First-principles data

transition-state theory on r2SCAN+rVV10 with PBEsol's prefactor gives a single Ru adatom at a B step of stepped Ru(0001) (triangular microfacet, every third step-edge site being Ti) (remark: this method missed its lab check on barriers; the adatom is metastable, as it's lower once it enters or rearranges the surface; functionals disagree on its spin; the slab's magnetism may be an artefact; the added element's arrangement is assumed; the prefactor is assumed, and may be tenfold off) a single-path rate of adatom descent at the step via atomic exchange at 100 °C of 1.8e+09 s⁻¹.

transition-state theory on PBEsol with r2SCAN+rVV10's prefactor gives a single Cu adatom at a B step (with a triangular microfacet) of Ag(111) (remark: the same calculation in r2SCAN+rVV10 missed its lab check on barriers; the prefactor is assumed, and may be tenfold off) a single-path rate of adatom descent at the step via atomic exchange at 25 °C of 3.5e+09 s⁻¹, a single-path rate of adatom descent at the step via atomic exchange at 100 °C of 1.2e+10 s⁻¹ and a single-path rate of adatom descent at the step via atomic exchange at 250 °C of 5.4e+10 s⁻¹.

transition-state theory on RPBE with PBEsol's prefactor predicts that a single Mg adatom at an A step (with a square microfacet) of Hf(0001) (remark: the same calculation in r2SCAN+rVV10 missed its lab check on barriers; the slab's magnetism may be an artefact; the prefactor is assumed, and may be tenfold off) has a single-path rate of adatom descent at the step via atomic exchange at 25 °C of 1.4e-06 s⁻¹, a single-path rate of adatom descent at the step via atomic exchange at 100 °C of 0.0067 s⁻¹, a single-path rate of adatom descent at the step via atomic exchange at 250 °C of 100 s⁻¹ and a single-path rate of adatom descent at the step via atomic exchange at 400 °C of 22000 s⁻¹.